Simulation summary

Si3N4, recoiling N atom, β-Si3N4 structure, on a threefold axis, bonded to 3 Si, 182-atom cell at 0 K, kicked about 3° off the line of one of its bonds, away from that neighbour, 58° from pointing at a bonded neighbour, 92° from the c axis, on a line that passes 1.2 Å from the N atom 2.5 Å ahead, one trajectory after a recoil of 17.2 eV / r2SCAN molecular dynamics / instantaneous KE of the primary recoil (t = 26.35 fs): 0.45 eV / instantaneous KE of the primary recoil (t = 38.96 fs): 0.51 eV / instantaneous KE of the primary recoil (t = 59.05 fs): 0.15 eV / instantaneous KE of the primary recoil (t = 89.37 fs): 0.38 eV / instantaneous KE of the primary recoil (t = 131.22 fs): 0.61 eV / instantaneous KE of the primary recoil (t = 194.38 fs): 0.14 eV
lone lithium adatom on suspended monolayer 1H-WS₂ with a tungsten monovacancy, at its energetically most favourable site / r2SCAN+rVV10 / distance of the atom from the monolayer mid-plane: 0.00 angstrom / net Bader charge of Li: 0.88 e / m_Hirshfeld(Li): 0.01 μB / spin moment of the whole cell (N↑ − N↓): 1 μB / shortest Li–S distance d_min: 2.48 angstrom / shortest Li–W distance d_min: 3.21 angstrom
HfO₂ (polar orthorhombic Pca2₁) doped with Ba on 6.25% of the cation sublattice and charge-balanced by vacancies on 3.12% of O sites, (001) film, +2% biaxial strain, one Hf₃₀Ba₂O₆₂ SQS / DFT (r2SCAN) (remark: not checked against measurements) / mean static dielectric constant at fixed strain: 26.1 / out-of-plane static relative permittivity of the film, strain-clamped: 27.5 / average high-frequency dielectric constant ε_∞: 4.61 / clamped static relative permittivity along a (long axis): 23.2 / static dielectric constant along b at fixed strain: 27.6 / static dielectric constant along the polar c axis at fixed strain: 27.5
model native oxide of Cu: Cu₂O(100), bridging OH coverage 5.6 per nm², reaction O-H* + MoCl5 → O-MoCl4* + HCl at a full inhibitor layer of (dimethylamino)trimethylsilane (bound by SiMe3(NMe2) + H* → SiC3H9* + C2H7N; 2.8 per nm²), supercell area of 1.43 nm² / optB88-vdW//r2SCAN+rVV10 (remark: not checked against measurements; an unconfirmed saddle) / E_TS − E(separated reactants): 1.43 eV / transition-state energy difference between the inhibited and uninhibited surfaces (inhibited − uninhibited, each at its best site): 3.15 eV
α-aluminium oxide [R-3c, rhombohedral], Se_O defect, total magnetic moment 0 μB for q = +4 and 1 μB for q = +3 / HISS (remark: it has rearranged away from the named sites; one charge is never the lowest (negative U); an unsure charge correction) / mass-weighted lattice relaxation ΔQ between the +4 and +3 charge states: 3.13 amu^½ Å / max. atomic displacement, +4/+3: 0.30 angstrom
3rd TS of Si-Ge scission in SiGe wet etching (etchant HF, water solvent, cluster model SiH₂(GeH₃)-GeH₃), 3 further explicit waters, etchant at 1 mol/L, associative path; at this point: H transfer / B3LYP-D4/C-PCM / interatomic distance r(Si-Ge) for the bond to the departing group: 3.772 angstrom / imaginary frequency magnitude: 498 1/cm
InGaZnO₄ in the amorphous state, O atom (bonded to 2 In and 1 Zn; 3.24 Å from the defect) at interstitial H (charge -1; as H on metal; nearest metals Ga at 1.6 Å, Zn at 2.9 Å, Ga at 3.2 Å, In at 3.2 Å and Ga at 3.3 Å) / DFT (r2SCAN) (remark: such values missed their lab check; a learned potential made the glass; usually not the lowest form at this charge) / NQCC C_Q for ¹⁷O: 5.57 MHz / quadrupolar asymmetry parameter η_Q: 0.03
an O vacancy in amorphous In-Ga-Zn oxide (In:Ga:Zn = 10:1:1), 177-atom sample no. 3, Fermi level at the conduction band minimum, against ½O2 / HISS (remark: a learned potential made the glass; not checked against measurements; corrected for the glass's own relaxation) / formation energy E^f[X^q] of the lowest-energy site, q = +2: 1.69 eV